According to HSE06, CsYIn2Br6 (R3) (on the lattice of CsLaIn2Br6) (remark: without LO-TO splitting) has a highest zone-center phonon frequency of 174 cm-1.